{"compound": "Lu₂Ru₀.₇₅Ti₁.₂₅O₇", "space_group": "Fd3̄m", "system": "substitutionally disordered alloy", "method": "r2SCAN meta-GGA", "average magnitude of the local Ru spin moment (atomic spheres) [μ_B]": 1.19}